Relaxed structures from a DFT study of the aqueous cleavage of the Si-O bond of Si(NH2)3-OSiH3 (a cluster model of silicon oxynitride) by HF2⁻ with NH4⁺; 3 further explicit waters, its parts already together

They can include metastable forms and fragments. Learned potentials proposed many of the starting structures.

The reactants' complex (2 F, 20 H, 4 N, 4 O and 2 Si atoms, singlet), relaxed in B3LYP-D4 in a continuum of water:
32
pbc="F F F"
N 1.315 0.713 -0.675
Si -0.43 0.559 -1.16
N -1.287 -0.539 -0.216
N -1.069 2.125 -0.954
O -0.281 -0.015 -2.675
Si -0.839 -0.975 -3.893
F 2.016 -1.696 0.175
F 1.788 1.89 1.696
N 1.366 -0.603 2.542
O -1.456 0.06 2.846
O -0.72 2.534 1.956
O 0.125 -3.293 -0.605
H 1.692 -0.256 -0.45
H 1.48 1.278 0.204
H -1.548 -0.312 0.743
H -1.07 -1.534 -0.312
H -2.063 2.258 -1.147
H -0.543 2.923 -1.31
H -2.314 -0.864 -3.994
H -0.21 -0.523 -5.154
H -0.465 -2.384 -3.622
H 1.906 1.114 -1.413
H 0.349 -0.618 2.738
H 1.595 -1.168 1.683
H 1.629 0.399 2.339
H 1.883 -0.958 3.351
H -1.258 1 2.597
H -1.955 0.109 3.675
H 0.262 2.36 1.925
H -0.976 2.486 1.008
H 0.197 -3.37 -1.567
H 0.88 -2.699 -0.333

The products' complex (2 F, 20 H, 4 N, 4 O and 2 Si atoms, singlet), relaxed in B3LYP-D4 in a continuum of water:
32
pbc="F F F"
N 0.569 -1.892 -3.456
Si 0.253 -1.102 -1.982
N 2.143 -1.139 -1.505
N -1.611 -0.846 -2.445
O 2.136 0.402 0.983
Si 1.578 1.952 0.984
F 0.727 -1.504 1.744
F 0.368 0.543 -1.89
N -1.127 1.886 3.804
O -2.571 0.705 -0.145
O -0.212 -1.873 -0.609
O -1.624 -0.32 2.187
H -0.15 -2.133 -4.132
H 1.477 -2.263 -3.72
H 2.303 -0.592 -0.641
H 2.494 -2.087 -1.335
H -2.065 -0.315 -1.678
H -1.758 -0.321 -3.312
H 0.124 2.024 0.699
H 1.822 2.608 2.297
H 2.329 2.692 -0.059
H -2.12 -1.73 -2.54
H -1.74 1.939 4.621
H -1.255 2.758 3.285
H -0.168 1.898 4.158
H 1.567 -0.35 1.369
H -2.082 1.534 -0.262
H -2.202 0.321 0.696
H 0.239 -1.765 0.277
H 2.742 -0.727 -2.228
H -0.751 -0.765 2.057
H -1.436 0.464 2.78

An intermediate (2 F, 20 H, 4 N, 4 O and 2 Si atoms, singlet), relaxed in B3LYP-D4 in a continuum of water:
32
pbc="F F F"
N 0.4 0.346 -1.316
Si -0.052 -0.847 0.144
N 1.656 -0.45 1.013
N -0.393 -2.158 1.566
O -1.523 -1.297 -0.624
Si -1.942 -2.431 -1.717
F 2.578 1.756 -0.371
F 0.824 -2.077 -0.683
N -3.351 1.179 0.673
O 4.723 2.723 -1.448
O -0.719 0.415 1.075
O 0.638 2.83 1.139
H 0.604 -0.165 -2.179
H -0.389 0.965 -1.518
H 2.152 0.344 0.559
H 2.294 -1.25 1.001
H -1.391 -2.155 1.797
H -0.158 -3.113 1.279
H -3.396 -2.296 -1.988
H -1.691 -3.81 -1.218
H -1.214 -2.265 -3.005
H 0.103 -1.985 2.445
H -3.621 1.987 1.238
H -4.014 0.432 0.895
H 3.895 2.371 -1.015
H -3.52 1.434 -0.303
H 1.22 0.956 -1.121
H 4.933 3.534 -0.962
H -1.678 0.641 0.897
H 1.528 -0.177 1.992
H 1.41 2.557 0.589
H 0.095 2.006 1.166

An intermediate (2 F, 20 H, 4 N, 4 O and 2 Si atoms, singlet), relaxed in B3LYP-D4 in a continuum of water:
32
pbc="F F F"
N 1.11 -0.005 -0.077
Si -0.182 1.492 -0.112
N -0.114 1.548 1.6
N -1.301 0.455 -0.979
O 0.947 2.338 -1.029
Si 0.929 3.805 -1.762
F -1.306 2.806 -0.149
F 0.21 -2.229 1.544
N -2.218 -1.265 1.108
O 0.63 -1.635 -2.562
O 1.31 -0.791 3.446
O 0.357 -3.597 -0.665
H 0.815 -0.797 0.518
H 2.02 0.309 0.27
H -0.682 2.199 2.132
H 0.387 0.891 2.193
H -2.075 0.932 -1.439
H -0.913 -0.239 -1.619
H -0.169 3.914 -2.756
H 2.222 3.959 -2.474
H 0.799 4.915 -0.783
H 0.924 -1.366 2.736
H -2.887 -1.982 0.812
H -2.012 -0.598 0.307
H -1.298 -1.71 1.38
H -2.61 -0.748 1.901
H 1.252 -1.945 -3.236
H 0.533 -2.392 -1.932
H 2.23 -0.653 3.178
H 1.263 -0.395 -1.016
H -0.464 -4.105 -0.736
H 0.292 -3.112 0.204

An intermediate (2 F, 20 H, 4 N, 4 O and 2 Si atoms, singlet), relaxed in B3LYP-D4 in a continuum of water:
32
pbc="F F F"
N 0.465 -1.444 -2.463
Si 0.875 -0.601 -1.028
N -0.7 -1.336 -0.143
N 0.144 1.064 -0.745
O 1.778 -1.15 0.25
Si 3.351 -1.017 0.724
F -2.559 0.659 -0.989
F 2.216 0.149 -1.774
N 0.794 1.887 1.868
O -1.88 0.142 -3.503
O -1.106 -0.469 2.662
O -3.012 1.111 1.507
H 0.403 2.781 2.172
H -0.126 -2.272 -2.454
H -0.73 -2.358 -0.205
H -1.577 -0.966 -0.54
H 0.385 1.419 0.24
H -0.897 1.069 -0.833
H 3.473 -1.726 2.02
H 3.732 0.404 0.911
H 4.263 -1.646 -0.262
H 0.518 1.758 -1.4
H 1.798 1.925 2.055
H 1.138 -1.483 -3.225
H -1.56 -1.116 3.221
H 0.397 1.164 2.474
H -2.222 0.366 -2.601
H -1.065 -0.364 -3.305
H -1.824 0.122 2.316
H -0.728 -1.107 0.866
H -2.862 0.976 0.526
H -2.88 2.059 1.659

An intermediate (2 F, 20 H, 4 N, 4 O and 2 Si atoms, singlet), relaxed in B3LYP-D4 in a continuum of water:
32
pbc="F F F"
N -1.105 0.427 0.615
Si 0.016 -0.994 0.776
N -0.682 -1.475 2.572
N 0.823 -0.669 -0.972
O 1.206 0.028 1.55
Si 2.694 -0.263 2.14
F -0.773 0.087 -3.133
F 1.104 -2.349 0.941
N 0.105 2.646 -0.412
O -2.738 -1.257 -2.043
O -1.161 -2.077 0.048
O -0.179 2.544 -3.234
H -1.986 0.207 0.149
H -1.353 0.841 1.515
H -0.556 -0.726 3.258
H -1.68 -1.695 2.54
H 0.161 -0.382 -1.723
H 1.29 -1.515 -1.308
H 3.645 -0.736 1.096
H 2.695 -1.258 3.248
H 3.23 1.014 2.686
H 1.547 0.052 -0.925
H 1.098 2.624 -0.164
H 0.008 2.696 -1.452
H -0.316 3.481 0.007
H -2.234 -1.605 -1.27
H -0.397 1.737 -0.028
H -2.051 -0.718 -2.517
H -0.809 -2.966 -0.094
H -0.208 -2.302 2.947
H -0.944 3.031 -3.573
H -0.453 1.571 -3.239
